{"compound": "α-cristobalite SiO2(101) with 4.9 single silanols per nm²", "system": "band of the torsion of OH bonded to Si (one mode per cell) at the reacting site before the step O-HfBr3* + H2S → O-HfBr2(SH)* + HBr (earlier: HfBr4 binds at O-H and loses Br as HBr), 1.6 nm² cell", "method": "HSE06-D3(BJ)", "remark": "such values missed their lab check in r2SCAN+rVV10", "harmonic vibrational wavenumber ν̃ [cm-1]": 488}